Simulation summary

Calculations on Pt2HfSi2 (space group I4/mmm) (at the lattice parameters of HfNi2Si2) with r2SCAN meta-GGA yield a lowest zone-centre optic mode frequency (negative when imaginary) of -67.10 cm⁻¹. Calculations on GeSi8C (space group R3m) (under 16 GPa) with r2SCAN meta-GGA yield a lowest zone-centre optic mode frequency (negative when imaginary) of 63.29 cm⁻¹. With DFT (PBEsol), we obtain for PdPt3Ag (space group C2/c) a lowest zone-centre optic mode frequency (negative when imaginary) of 67.92 cm⁻¹. With PET-OMAD-S (machine-learned potential), we obtain for CuIrTi (space group Cmcm) (under 7.5 GPa) a lowest zone-centre optic mode frequency (negative when imaginary) of 37.98 cm⁻¹. With DFT (PBEsol), we obtain for CuCo2Ni3 (space group P-3m1) (at the lattice parameters of Ti3Co2Cu) a lowest zone-centre optic mode frequency (negative when imaginary) of -38.52 cm⁻¹. With DFT-LDA, we obtain for 3R-MoS2 (under +1.2% shear between [1-100] and [0001]) a lowest zone-centre optic mode frequency (negative when imaginary) of 290.9 cm⁻¹. Calculations on WTaSe3Te (space group P3m1) (+3% (0001) biaxial strain, out-of-plane dimension fixed) with r2SCAN+rVV10 yield a lowest zone-centre optic mode frequency (negative when imaginary) of 17.11 cm⁻¹. With PET-OMAD-S (machine-learned potential), we obtain for Na2InSbI6 (space group R3) a lowest zone-centre optic mode frequency (negative when imaginary) of 26.14 cm⁻¹. With MACE-MPA-0 (machine-learned potential), we obtain for PtBaGe3 (space group I4mm) a lowest zone-centre optic mode frequency (negative when imaginary) of 79.47 cm⁻¹. With PET-OMAD-S (machine-learned potential), we obtain for Au2CuY (space group P4/mmm) a lowest zone-centre optic mode frequency (negative when imaginary) of 25.86 cm⁻¹. Calculations on ordered Sn0.5Ge0.5O2 (space group Pmn21) with DFT (PBEsol) yield a lowest zone-centre optic mode frequency (negative when imaginary) of 117.1 cm⁻¹, a mean phonon thermal conductivity κph at a temperature of 300 K of 19.80 W/m·K and an average κL at 300 K (isotopically pure) of 20.40 W/m·K. Calculations on K2NaAuO (space group P4/mmm) with PBEsol+D3 yield a lowest zone-centre optic mode frequency (negative when imaginary) of 46.19 cm⁻¹. Calculations on CuPt4 (space group I4/m) (-0.8% biaxial strain in the (001) plane) with DFT (PBEsol) yield a lowest zone-centre optic mode frequency (negative when imaginary) of 106.2 cm⁻¹. With HSE06 hybrid DFT, we obtain for In5Sr (space group P6/mmm) (under +3.38% shear between [11-20] and [0001]) a lowest zone-centre optic mode frequency (negative when imaginary) of 38.79 cm⁻¹. With SevenNet-l3i5 (machine-learned potential), we obtain for Mn8CN (space group Fm-3m) a lowest zone-centre optic mode frequency (negative when imaginary) of 77.04 cm⁻¹. With PET-MAD-S 1.6 (machine-learned potential), we obtain for GaHf5N4 (space group I4/m) (under 6 GPa) a lowest zone-centre optic mode frequency (negative when imaginary) of 81.28 cm⁻¹.